First-principles data

HISS gives interstitial O near the a-HfO2/a-InGa3Zn2O8 interface (0.1 Å into the amorphous HfO2 layer from interface #2, charge-+2 geometry bonded to 1 Hf + 2 O, charge--2 geometry bonded to 2 Hf + 1 In) (remark: one site in one model; a metastable level in HSE06; not converged with the cell's size; the same calculation in HSE06 missed its lab check) a Fermi level above the amorphous InGa3Zn2O8 VBM at which charge states -1 and -2 have equal formation energy of 1.90 eV. TASK gives N on O's site near the interface of amorphous Al2O3 on amorphous InGa3Zn2O8 (0.7 Å into the amorphous Al2O3 from interface 1, at a site bonded to 3 Al) (remark: one site in one model; one charge is only metastable; the glass itself may hold the carrier; includes a wider rearrangement of the stack; its depth differs with its charge; the same calculation in HSE06 missed its lab check) a Fermi level above the amorphous InGa3Zn2O8 VBM at which charge states +3 and +2 have equal formation energy of -0.66 eV.